Simulation summary

crystal	space group	system	observed	method	remark	result
orthorhombic Ca<sub>2</sub>CuGe	Amm2, No. 38	-	-	revPBE	-	density of states within about 0.4 eV of the Fermi energy 0.566 states/eV per atom
trigonal WMo<sub>3</sub>N<sub>4</sub>	P3m1, No. 156	-	-	r2SCAN	-	density of states within about 0.4 eV of the Fermi energy 0.371 states/eV per atom
TaMo	Cmmm	neutral Mo vacancy, 32-atom cell	-	PBE	-	density of states within about 0.4 eV of the Fermi energy 0.781 states/eV per atom
cubic tellurium	Pm-3m, No. 221	-	Te (A8, P3121): shear modulus = 15.7 GPa; Te (P3121): Young's modulus = 41 GPa	optB88-vdW	-	density of states within about 0.4 eV of the Fermi energy 0.623 states/eV per atom; arithmetic mean of the Voigt and Reuss shear moduli 13.67 GPa; isotropic Young's modulus in the Voigt–Reuss–Hill (VRH) scheme 37.85 GPa; elastic modulus C<sub>11</sub> 109.0 GPa; elastic modulus C<sub>12</sub> 26.94 GPa; elastic modulus C<sub>44</sub> 5.11 GPa
hexagonal Ti<sub>3</sub>V<sub>2</sub>Si<sub>3</sub>	P6<sub>3</sub>/mcm, No. 193	neutral Ti<sub>V</sub> defect, supercell size: 32 atoms	-	LDA	-	density of states within about 0.4 eV of the Fermi energy 0.658 states/eV per atom
tetragonal Li<sub>3</sub>In	I4/mmm, No. 139	neutral Va<sub>Li</sub> defect (site 2 of 2), supercell size: 32 atoms	-	PBE	-	density of states within about 0.4 eV of the Fermi energy 0.406 states/eV per atom
Zn3SiGe2S9	-	sheet	-	LDA	-	density of states within about 0.4 eV of the Fermi energy 0.234 states/eV per atom
cubic AlGa<sub>3</sub>As<sub>4</sub>	Pm-3m, No. 221	-	-	PBE	doubtful	density of states within about 0.4 eV of the Fermi energy 0.494 states/eV per atom
orthorhombic Ti<sub>3</sub>NbN<sub>4</sub>	Cmmm, No. 65	C<sub>N</sub> defect (next to 1 Nb and 5 Ti), dopant: C, 25%	-	r2SCAN+rVV10	-	density of states within about 0.4 eV of the Fermi energy 0.353 states/eV per atom
L10 NiFe	-	-	Fe0.5Ni0.5 (alloy, Fm-3m): ordered moment = 2.6 μB (for Fe, neutron diffraction and magnetometry)	PBEsol	-	density of states within about 0.4 eV of the Fermi energy 0.803 states/eV per atom; spin polarisation near the Fermi level -28.01 %; max. atomic spin moment m<sub>s</sub> 2.525 Bohr magnetons
rhombohedral Zr<sub>6</sub>CN<sub>3</sub>	R3, No. 146	-	-	PBEsol	-	density of states within about 0.4 eV of the Fermi energy 0.541 states/eV per atom
HfZrN2	Pm	C substituting for N (site 1 of 6), 1 in 12	-	r2SCAN	-	density of states within about 0.4 eV of the Fermi energy 0.292 states/eV per atom
orthorhombic ZrTiSi<sub>4</sub>	Amm2, No. 38	Ni<sub>Si</sub> defect (site 4 of 4), 1 of 20 replaced	-	r2SCAN	-	density of states within about 0.4 eV of the Fermi energy 0.275 states/eV per atom
orthorhombic Y<sub>2</sub>AlSi<sub>2</sub>	Immm, No. 71	Ga<sub>Si</sub> defect, dopant: Ga, 6.25%	-	r2SCAN	-	density of states within about 0.4 eV of the Fermi energy 0.423 states/eV per atom
hexagonal Y<sub>5</sub>Pb<sub>3</sub>	P6<sub>3</sub>/mcm, No. 193	neutral H<sub>i</sub> defect, supercell size: 32 atoms	-	LDA	-	density of states within about 0.4 eV of the Fermi energy 0.670 states/eV per atom
rhombohedral Ge<sub>4</sub>Si<sub>3</sub>C	R3m, No. 160	-	-	GFN1-xTB (tight binding)	-	density of states within about 0.4 eV of the Fermi energy 0.129 states/eV per atom